Calculations on Si on the Mo site in 2H-molybdenum disulfide (P63/mmc, hexagonal) with r²SCAN+rVV10 (remark: this charge state isn't settled) yield a Bader charge of the Si atom (defect charge 0) of 2.35 e.

Calculations on a neutral Si atom on Ga's site in clean Ga-adatom GaN(000-1)-(2×2) surface (1.05 nm² surface cell) with r²SCAN+rVV10 (remark: the polar slab has an unscreened field; the reference has a trapped carrier, so it depends on that one's depth) yield a Bader charge of the Si atom (in an adatom's place) of 2.21 e, a Bader charge of the Si atom (in the second atomic layer) of 3.15 e, a Bader charge of the Si atom (in the fourth atomic layer) of 3.15 e and a Bader charge of the Si atom (in the sixth atomic layer) of 3.14 e.

Calculations on an interstitial Si atom in zinc-blende gallium antimonide with r²SCAN+rVV10 yield a Bader charge of the Si atom (defect charge +2) of 0.19 e, a Bader charge of the Si atom (defect charge +1) of -0.02 e, a Bader charge of the Si atom (defect charge 0) of -0.14 e and a Bader charge of the Si atom (defect charge -1) of -0.21 e.

Calculations on Si on the N site in h-boron nitride with r²SCAN+rVV10 yield a Bader charge of the Si atom (defect charge +3) of 2.15 e, a Bader charge of the Si atom (defect charge +1) of 2.39 e and a Bader charge of the Si atom (defect charge -1) of 1.69 e.